Calculations on an orthorhombic HgCu2SiTe2Se2(010) slab (space group Fmm2, no. 42) (terminated by half a layer of Cu over Te) with r2SCAN+rVV10 yield an isotropic surface stress f (tensile positive) of 0.2 N/m. Calculations on an indium-for-zinc substitution (In_Zn) in orthorhombic AlGaZnO4 (space group Imma, no. 74) (defect formation energy minimized over growth conditions) with r2SCAN with HSE06 band edges (remark: further charges may be stable) yield a defect formation energy E^f for a mid-gap Fermi level of -0.39 eV. With r2SCAN with HSE06 band edges, we obtain for interstitial S in AgGaS2 (space group Pna21) an unpaired electron count at charge +2 of 0.00, an unpaired electron count at charge +1 of 1, an unpaired electron count at charge 0 of 0.00 and an unpaired electron count at charge -2 of 0.00. Calculations on rhombohedral MoHf3C4 (space group R-3m, no. 166) with r²SCAN yield a volume of 12 Å^3/atom. With r2SCAN with HSE06 band edges, we obtain for P on Zr's site in ZrO2 (space group Pca21) (remark: further charges may be stable) a zero-phonon energy for hole capture at a centre of charge -1 of 2.97 eV, a relaxation energy E_rel (hole capture, initial charge -1) of 1.24 eV, an average phonon energy ⟨ħω⟩ for hole trapping at a defect of charge -1 of 72 meV, a Huang–Rhys factor (lower bound) for hole capture in the -1 charge state of 17.2, a classical hole capture barrier (q = -1) of 0.61 eV and a peak emission energy E_em for hole capture at charge -1 (if radiative) of 1.73 eV. Calculations on a cubic ordered Mg0.75Hg0.25S(100) slab (space group P-43m, no. 215) (terminated by Mg (out of MgHg) over 2 S, from the bulk band edges) with HSE yield an ionisation energy of 6.0 eV. With PBE0, we obtain for the magnesium–tantalum complex (Mg_Hf–Ta_Hf) in ferroelectric orthorhombic hafnia (remark: the host may rearrange around Mg_Hf–Ta_Hf(+1)) a trap level E_t − E_v (+1/-1) of 1.60 eV. With DD-RSH-CAM, we obtain for a missing silicon atom (V_Si) in triclinic ordered Ge0.1875Si0.8125 (space group P1, no. 1) (1a (0.5, 0.56, 0.81)) (remark: further charges may be stable) a trap level E_t − E_v (+1/0) of 0.33 eV, a trap depth E_c − E_t (+1/0) of 0.71 eV, a trap level E_t − E_v (0/-1) of 0.68 eV and a trap depth E_c − E_t (0/-1) of 0.36 eV. Calculations on a random solid solution of TixHf1−xO2 (x = 0.95) (space group Pbca, no. 61) with r²SCAN yield an E_f of -3.3 eV per atom. With HSE, we obtain for a trigonal LaLi3As2(0001) slab (space group P-3m1, no. 164) (terminated by half a layer of Li over Li and As, from the bulk band edges) an ionisation energy of 3.3 eV. With r²SCAN, we obtain for a monoclinic Sn2MgF6(011) slab (space group P2_1/c, no. 14) (terminated by F over Sn, from the bulk band edges) an ionisation energy of 7.3 eV. Calculations on a hydrogen interstitial defect (H_i) in β-potassium bismuth sulfide (defect formation energy minimized over growth conditions) with r2SCAN+rVV10 with HSE06 band edges yield a defect formation energy E^f for a mid-gap Fermi level of 0.93 eV. Calculations on La on Ca's site in Li2CaGeO4 (space group I-42m) (in the growth that favours it most) with r2SCAN with HSE06 band edges yield an E_f(q = +1, E_F = E_VBM) of -3.38 eV and an E_f(q = -1, E_F = E_VBM) of 7.02 eV. With r2SCAN+U, we obtain for the (310) surface of Tl4SrMn3F12 (space group Im-3m) (ending in F (out of 3 F) over F, from the bulk band edges) an ionisation energy of 4.8 eV. Calculations on the (2-10) surface of C18H16CdN14O2 (space group P-1) (ending in H over H3N) with r2SCAN+rVV10 yield a surface relaxation Δz of the outer H atoms (relative to the slab center, outward positive) of 0.19 angstrom. With HSE, we obtain for a monoclinic Ga6Sr5O14(101) slab (space group P2_1/c, no. 14) (terminated by half a layer of O over half a layer of O and O, from the bulk band edges) an electron affinity (EA) of 2.0 eV.